crystal	symmetry	system	functional	result
anti-bixbyite magnesium nitride	-	-	r²SCAN	band edge's slope at 300 K (conduction edge at a fixed lattice) -0.15 meV/K; band edge's zero point shift (conduction edge at a fixed lattice) -89 meV; band edge's shift at 300 K (conduction edge at a fixed lattice) -110 meV
PdSiSe3	C2/m	electrons	HSE06 + spin-orbit coupling	highest power factor over relaxation time (300 K) 7.1 ×10¹⁰ W/(m K² s); highest power factor over relaxation time (600 K) 22 ×10¹⁰ W/(m K² s); highest power factor over relaxation time (900 K) 39 ×10¹⁰ W/(m K² s)
β-stannous fluoride	-	-	r²SCAN	strongest Raman line 371 cm-1; strongest Raman line percent of area 28; strongest Raman line efficiency 94 ×10⁻⁹ per cm per sr; total Raman efficiency 330 ×10⁻⁹ per cm per sr; mean electronic permittivity 3.24
TlErSe2	R-3m	-	r2SCAN+rVV10	rms displacement along one axis at 298 K (Tl) 0.148 Å; rms displacement along one axis at 298 K (Er) 0.093 Å; rms displacement along one axis at 298 K (Se) 0.096 Å